Simulation summary

When WS2 (6 layers, stacked AbA BcB CaC AbA BcB CaC) (bottom-up stacking notation, uppercase anions) is calculated with r²SCAN+rVV10 (remark: not checked against measurements), the interlayer binding energy (per interface) is 22.39 meV/Å². We ran LDA on a stack of α-In2Se3 (fourfold side down), α-In2Se3 (fourfold side up) and α-In2Se3 (fourfold side down) (bottom to top) in AbBcA BaCcB CaAbC stacking (bottom-up stacking notation, uppercase anions) (remark: not checked against measurements; the LDA lacks long-range dispersion) and found that its interlayer binding energy (per interface) is 10.79 meV/Å².